Simulation summary

| crystal | symmetry | case | theory | remark | result |
|---|---|---|---|---|---|
| NbCrSi | P-62m | (10-10) surface plane, 11.4 Å film | HSEsol | doubtful: it includes the strain energy of another functional's geometry | γ<sub>surf</sub> 2.37 J/m2 |
| In<sub>2</sub>PSb | P-1 | - | HSE06 | - | N(E) within ~0.4 eV of E<sub>F</sub> 0.259 states/eV per atom |
| Sc<sub>3</sub>GaO | P6<sub>3</sub>/mmc | substitutional Al on the Ga site, 1 in 6 | r2SCAN+SOC | - | N(E) within ~0.4 eV of E<sub>F</sub> 0.772 states/eV per atom |
| W<sub>4</sub>B<sub>3</sub> | C2/m | (1 1 0) surface plane, 11.8 Å film | PBEsol | - | γ<sub>surf</sub> 3.93 J/m2 |
| Ta<sub>4</sub>Ru | I4/m | (1 0 0) surface plane, 3.6 Å film | HSE06 | - | N(E) within ~0.2 eV of E<sub>F</sub> 0.604 states/eV per atom |
| Ti2VMo2 | - | (0001) film, about 14 Å thick (on the ordered crystal's own axes) | r2SCAN | - | theoretical energy gap 0.00 eV |
| ScPtGaAl | - | (110)-oriented slab, about 12 Å thick (on the ordered crystal's own axes), with Lu for the outermost Sc | r2SCAN | - | N(E) within ~0.2 eV of E<sub>F</sub> 0.452 states/eV per atom |
| Nb5Ni | - | (010) film, about 13 Å thick ({110} on the underlying cubic axes) | MGGAC | - | work function φ 4.73 eV |
| RbLiRuF6 | P312 | (11-20) surface, 5.3 Å film | r2SCAN+rVV10 | doubtful: the run may have ended in a false, metastable or unconverged electronic or spin state | highest spin magnetic moment among all atomic sites 1.244 μB |
| Pb<sub>2</sub>SnS<sub>3</sub> | Imm2 | (1 0 0) surface plane, 8.3 Å film | sX-LDA | - | theoretical minimum direct band gap 1.391 eV |
| Cs<sub>2</sub>Mn<sub>3</sub>Te<sub>4</sub> | Ibam | substitutional As on the Te site, 1 in 16 | PBEsol | not the ground state; doubtful: it relaxed to a cell whose proportions differ from the given one's by over 8% | total magnetization of the cell 55 μB; highest spin magnetic moment among all atomic sites 4.338 μB |
| Mg<sub>7</sub>Pd<sub>2</sub>Ag | P3m1 | (11-20) surface plane, 4.6 Å film | r2SCAN | - | average nearest-neighbour interatomic distance 2.647 Å; slab thickness between the outermost nuclei 2.974 Å; closest atom–atom distance 2.574 Å |
| Mg<sub>2</sub>Zn<sub>3</sub>S<sub>4</sub>Te | R3m | (11-20) surface plane, 5.9 Å film | N12 | doubtful: it includes the strain energy of another functional's geometry | γ<sub>surf</sub> 0.30 J/m2 |
| Hf<sub>6</sub>TiC<sub>5</sub>N<sub>2</sub> | Cm | neutral Hf vacancy (site 4 of 6), 42-atom cell | HSE06 | - | N(E) within ~0.4 eV of E<sub>F</sub> 0.184 states/eV per atom |
| Na<sub>2</sub>HgSnSe<sub>4</sub> | I-4 | - | TM | - | reciprocal of the direction-averaged inverse hole effective mass 0.524 mₑ |
| double perovskite La2ZnIrO6 | - | (010)-oriented surface, slab thickness = 5.7 Å | r2SCAN+D3(BJ) | - | valence band maximum below the vacuum level 4.82 eV |